Simulation summary

Formula; System; Method; Remark; Result
an adlayer of atomic F on Ni/Si-terminated NiSi(010) (axes b < a < c); 1.16 nm² cell; harmonic free energies on RPBE//rev-vdW-DF2; "not checked against measurements; rough, and ignores reactions; a lower bound, as no denser layer was counted"; "equilibrium coverage (200 °C, under 10 Pa of F2) 14.7 per nm²; equilibrium coverage (300 °C, under 10 Pa of F2) 14.7 per nm²; equilibrium coverage (400 °C, under 10 Pa of F2) 14.7 per nm²"
an adlayer of atomic H on Si/Ti-terminated C54-TiSi2(131) (axes a < b < c); 1.11 nm² cell; harmonic free energies on RPBE//rev-vdW-DF2; "not checked against measurements; rough, and ignores reactions"; "equilibrium coverage (200 °C, under 10 Pa of H2) 0.0 per nm²; equilibrium coverage (300 °C, under 10 Pa of H2) 0.0 per nm²; equilibrium coverage (400 °C, under 10 Pa of H2) 0.0 per nm²"
I adatom overlayer on Pt(111); supercell area of 1.29 nm²; harmonic free energies on r2SCAN+rVV10//rev-vdW-DF2; rough, and ignores reactions; "equilibrium coverage (300 °C, under 10 Pa of I2) 6.2 per nm²; equilibrium coverage (400 °C, under 10 Pa of I2) 6.2 per nm²"
atomic Br(ads) layer on ZrSi₂(021) (Si-term., c < a < b); supercell area of 0.92 nm²; harmonic free energies on optB88-vdW//rev-vdW-DF2; "not checked against measurements; rough, and ignores reactions; a lower bound, as no denser layer was counted"; "equilibrium coverage (200 °C, under 10 Pa of Br2) 9.8 per nm²; equilibrium coverage (300 °C, under 10 Pa of Br2) 9.8 per nm²; equilibrium coverage (400 °C, under 10 Pa of Br2) 9.8 per nm²"
NiAl(100)-Al surface carrying an atomic H adlayer; supercell area of 1.0 nm²; harmonic free energies on r2SCAN+rVV10//rev-vdW-DF2; "not checked against measurements; rough, and ignores reactions"; "equilibrium coverage (200 °C, under 10 Pa of H2) 4.0 per nm²; equilibrium coverage (300 °C, under 10 Pa of H2) 1.0 per nm²; equilibrium coverage (400 °C, under 10 Pa of H2) 0.0 per nm²"
an adlayer of NH3 on Si-terminated Mo5Si3(110); 1.01 nm² cell; harmonic free energies on rev-vdW-DF2; "not checked against measurements; rough, and ignores reactions"; "equilibrium coverage (200 °C, under 10 Pa of NH3) 0.0 per nm²; equilibrium coverage (300 °C, under 10 Pa of NH3) 0.0 per nm²; equilibrium coverage (400 °C, under 10 Pa of NH3) 0.0 per nm²"
Cl adlayer on the mixed Al/Ru-terminated RuAl(110) surface; supercell area of 1.01 nm²; harmonic free energies on r2SCAN+rVV10//rev-vdW-DF2; "not checked against measurements; rough, and ignores reactions"; "equilibrium coverage (200 °C, under 10 Pa of Cl2) 9.9 per nm²; equilibrium coverage (300 °C, under 10 Pa of Cl2) 9.9 per nm²; equilibrium coverage (400 °C, under 10 Pa of Cl2) 9.9 per nm²"
AlF(ads) on Ir(111); supercell area of 1.03 nm²; harmonic free energies on rev-vdW-DF2; "not checked against measurements; rough, and ignores reactions"; "equilibrium coverage (200 °C, under 10 Pa of AlF) 14.5 per nm²; equilibrium coverage (300 °C, under 10 Pa of AlF) 13.6 per nm²; equilibrium coverage (400 °C, under 10 Pa of AlF) 11.6 per nm²"
Zn adatom overlayer on Cu(111); supercell area of 0.9 nm²; harmonic free energies on RPBE//rev-vdW-DF2; "not checked against measurements; rough, and ignores reactions"; "equilibrium coverage (200 °C, under 10 Pa of Zn) 0.0 per nm²; equilibrium coverage (300 °C, under 10 Pa of Zn) 0.0 per nm²; equilibrium coverage (400 °C, under 10 Pa of Zn) 0.0 per nm²"
NH₃ adsorbed on Hf/N-terminated HfN(100); supercell area of 1.03 nm²; harmonic free energies on rev-vdW-DF2; "not checked against measurements; rough, and ignores reactions"; "equilibrium coverage (200 °C, under 10 Pa of NH3) 0.0 per nm²; equilibrium coverage (300 °C, under 10 Pa of NH3) 0.0 per nm²; equilibrium coverage (400 °C, under 10 Pa of NH3) 0.0 per nm²"
NH₃(ads) on Ru(0001); supercell area of 1.02 nm²; harmonic free energies on r2SCAN+rVV10//rev-vdW-DF2; rough, and ignores reactions; "equilibrium coverage (200 °C, under 10 Pa of NH3) 2.0 per nm²; equilibrium coverage (300 °C, under 10 Pa of NH3) 0.0 per nm²; equilibrium coverage (400 °C, under 10 Pa of NH3) 0.0 per nm²"
adsorption layer of NO on the (210) facet of HfSi (silicon termination, cell edges b < c < a); supercell area of 1.07 nm²; harmonic free energies on optB88-vdW//rev-vdW-DF2; "not checked against measurements; rough, and ignores reactions; a lower bound, as no denser layer was counted"; "equilibrium coverage (200 °C, under 10 Pa of NO) 10.3 per nm²; equilibrium coverage (300 °C, under 10 Pa of NO) 9.4 per nm²"
PF₃* on Ni-terminated δ-Ni₂Si(100) (b < a < c); supercell area of 1.05 nm²; harmonic free energies on r2SCAN+rVV10//rev-vdW-DF2; "not checked against measurements; rough, and ignores reactions"; "equilibrium coverage (200 °C, under 10 Pa of PF3) 3.8 per nm²; equilibrium coverage (300 °C, under 10 Pa of PF3) 3.8 per nm²; equilibrium coverage (400 °C, under 10 Pa of PF3) 3.8 per nm²"
Cl adlayer on the mixed Si/Ti-terminated Ti₅Si₃(0001) surface; supercell area of 1.44 nm²; harmonic free energies on RPBE//rev-vdW-DF2; "not checked against measurements; rough, and ignores reactions; a lower bound, as no denser layer was counted"; "equilibrium coverage (200 °C, under 10 Pa of Cl2) 8.3 per nm²; equilibrium coverage (300 °C, under 10 Pa of Cl2) 8.3 per nm²; equilibrium coverage (400 °C, under 10 Pa of Cl2) 8.3 per nm²"
PF₃ adsorbed on Co/Si-terminated CoSi₂(110); supercell area of 1.21 nm²; harmonic free energies on RPBE//rev-vdW-DF2; "not checked against measurements; rough, and ignores reactions"; "equilibrium coverage (200 °C, under 10 Pa of PF3) 0.0 per nm²; equilibrium coverage (300 °C, under 10 Pa of PF3) 0.0 per nm²; equilibrium coverage (400 °C, under 10 Pa of PF3) 0.0 per nm²"
an adlayer of NH3 on Rh(111); 1.01 nm² cell; harmonic free energies on RPBE//rev-vdW-DF2; rough, and ignores reactions; "equilibrium coverage (200 °C, under 10 Pa of NH3) 0.0 per nm²; equilibrium coverage (300 °C, under 10 Pa of NH3) 0.0 per nm²; equilibrium coverage (400 °C, under 10 Pa of NH3) 0.0 per nm²"
adsorption layer of NH₃ on the (210) facet of TiSi (silicon termination, cell edges b < c < a); supercell area of 0.97 nm²; harmonic free energies on rev-vdW-DF2; "not checked against measurements; rough, and ignores reactions"; "equilibrium coverage (200 °C, under 10 Pa of NH3) 1.0 per nm²; equilibrium coverage (300 °C, under 10 Pa of NH3) 0.0 per nm²; equilibrium coverage (400 °C, under 10 Pa of NH3) 0.0 per nm²"
layer of adsorbed PF₃ on Mo/Si-terminated tetragonal MoSi₂(110); supercell area of 1.25 nm²; harmonic free energies on r2SCAN+rVV10//rev-vdW-DF2; "not checked against measurements; rough, and ignores reactions; a lower bound, as no denser layer was counted"; "equilibrium coverage (200 °C, under 10 Pa of PF3) 5.6 per nm²; equilibrium coverage (300 °C, under 10 Pa of PF3) 5.6 per nm²; equilibrium coverage (400 °C, under 10 Pa of PF3) 5.6 per nm²"
an adlayer of PF3 on Si-terminated NiSi2(111); 1.15 nm² cell; harmonic free energies on RPBE//rev-vdW-DF2; "not checked against measurements; rough, and ignores reactions"; "equilibrium coverage (200 °C, under 10 Pa of PF3) 0.0 per nm²; equilibrium coverage (300 °C, under 10 Pa of PF3) 0.0 per nm²; equilibrium coverage (400 °C, under 10 Pa of PF3) 0.0 per nm²"